Calculated properties

## monoclinic ZrO2 (P21/c), Li on Zr's site, charge -2, spin 1/2, about C1 symmetry, nucleus: O with 3 Zr at 2.05 to 2.20 Å, 2.72 Å from the atom with the most spin
DD-PBE0 on HSE06 geometries results
remark: this charge is never the stable one; the sign means little, as η is near 1
eQV_zz/h at the ¹⁷O nucleus: -1.16 MHz

## Si(100)-(2×1):H,OH with one of each on every dimer and all OH along the same edge of the row, C atom (in a molecule with no bond to the surface; bonded to 3 H and C) of intact adsorbed SiMe3(OEt), coverage 0.85 per nm²
r2SCAN ΔSCF on r2SCAN+rVV10 geometries results
remark: not checked against measurements; the surface is metastable, as it has a lower form
core-level C 1s binding-energy shift (relative to C bonded to 3 H and C in gaseous SiMe3(OEt)): -0.26 eV
initial-state part of the C 1s shift (relative to C bonded to 3 H and C in gaseous SiMe3(OEt)): 0.93 eV
final-state (screening) part of the C 1s shift (relative to C bonded to 3 H and C in gaseous SiMe3(OEt)): -1.19 eV

## Ga₂O₃ in the amorphous state, Ga atom (with a share of the trapped electrons; neighbours O at 1.88, 1.90 and 1.94 Å; nearest metal Ga at 2.37 Å; 1.02 Å from the defect) at an O vacancy with one H 3.0 Å away (charge -1; as H on metal; the missing O was bonded to 3 Ga; the metals nearest to the vacant site are Ga at 1.0 Å, Ga at 1.8 Å, Ga at 2.5 Å, Ga at 3.0 Å and Ga at 3.2 Å)
LAK on r2SCAN geometries results
remark: such values missed their lab check; a learned potential made the glass; metals trap two of the electrons; includes a lasting rearrangement of the glass
C_Q(⁷¹Ga): -26.5 MHz
electric field gradient asymmetry parameter: 0.69

## diamond-cubic Ge (Fd-3m), Ga on Ge's site next to In on Ge's site, net spin 0 μB at charge 0 and 1 μB at charge -1
HISS results
remark: the pair isn't bound at some charges; such barriers missed their lab check, and real ones can be far lower
Marcus barrier for electron capture in charge state 0: 0.47 eV
Marcus-theory energy barrier to hole capture, initial charge -1: 0.00 eV

## Ru2Al3 (I4/mmm), Cu migration by the vacancy mechanism, on Al's site, paired with a vacancy of Al
PBEsol on r2SCAN geometries results
remark: not checked against measurements
solute–vacancy binding energy (positive = attractive): 0.00 eV

## third transition state in the aqueous cleavage of the Si-O bond of Si-OH at a corner of the cage Si4O6, whose other corners bear H (a cluster model of SiO2) by HF, 3 further explicit waters, etchant at 1 mol/L, associative path; at this point: Si-O breaks
B3LYP-D4/C-PCM results
Si–O_LG distance (LG: leaving group): 2.530 Å
magnitude of the imaginary frequency ν‡: 78 1/cm

## 4H-SiC, P–N defect pair (P_Si–Nᵢ), 4H polytype, charge +1, C1 symmetry, local vibrational mode: the highest of 4, mainly a stretch of C-N
DFT-r2SCAN results
harmonic ¹⁴N → ¹⁵N isotope shift for the defect N atom: -21.1 1/cm
harmonic wavenumber shift on replacing ¹²C with ¹³C at a neighboring site 1.36 Å from the defect N atom: -27.7 1/cm

## α-cristobalite SiO2(101) with 4.9 single silanols per nm², band of the symmetric Mo-O stretch of OH bonded to Mo (mixed with the motion of the slab's own bonds; one mode per cell) at the reacting site after the step O-MoCl3(OH)* + H2O → O-MoCl2(OH)2* + HCl (earlier: MoCl5 binds at O-H and loses Cl as HCl, then H2O replaces the grafted group's Cl with OH, releasing HCl), 1.6 nm² cell
r2SCAN+rVV10 results
remark: not checked against measurements; the product may have lower forms; less sure, as it couples to atoms that were held
integrated IR absorption intensity per cell, polarised along the surface normal: 1.9 km/mol

## amorphous In-Ga-Zn oxide (In:Ga:Zn = 1:3:2), Ga atom (bonded to 4 O; to 5 O without the defect; 2.42 Å from the defect) at an O vacancy (charge +2; the missing O was bonded to 1 In, 2 Ga and 1 Zn; nearest metals In at 2.1 Å, Zn at 2.3 Å, Ga at 2.4 Å, Ga at 2.4 Å and In at 2.8 Å)
DFT-r2SCAN results
remark: not checked against measurements; a learned potential made the glass; without the cell's charged background, about 0.2 eV higher per unit of positive charge; with the core hole its sign may differ
Ga 1s binding energy shift without final-state effects, relative to the Ga average in the defect-free film: 0.15 eV
initial-state ΔBE(Ga 1s) vs. the same atom without the defect: 0.29 eV

## Ru (P6₃/mmc), chlorine-fluorine complex with each atom occupying its own ruthenium vacancy in an off-centre position, 96-site supercell, 2.56 Å apart, on lattice sites 2.65 Å apart, sharing no host neighbours, Cl beside 4 Ru, F beside 3 Ru
DFT-r2SCAN results
change in total relaxation volume on association of the two defects: -0.7 Å³
greatest distance moved by a host atom: 0.09 Å
Bader charge on Cl: -0.48 e
closest Cl-Ru contact: 2.40 Å
Cl off-site displacement: 0.84 Å
Bader charge on F: -0.68 e

## TiCl₄ + SiI₃ → TiCl₃ + SiClI₃ reaction with all species adsorbed on Si/Ti-terminated Ti₅Si₃(0001)
optB88-vdW//rev-vdW-DF2 results
remark: the same calculation in rev-vdW-DF2 missed its lab check; the program warned about an electronic state; close to its periodic image, so may depend on the cell's size; a much lower path may exist; the path's real top is probably higher; only an estimate, as no saddle converged
activation energy relative to the separately adsorbed reactants: 2.25 eV

## V_Ga near the interface of SiO₂ with the (11̄00) face of GaN, 0.6 Å into the GaN from interface 2, at a site bonded to 3 N + 1 O
TASK results
remark: one site in one model; a metastable level in HSE06; includes a wider rearrangement of the stack; the carrier is trapped on other atoms nearby; not converged with the cell's size; the same calculation in HSE06 missed its lab check
trap energy E_T − E_V for the +3/+2 transition, with respect to the GaN valence band: 0.59 eV
trap energy E_T − E_V for the +2/+1 transition, with respect to the GaN valence band: 0.16 eV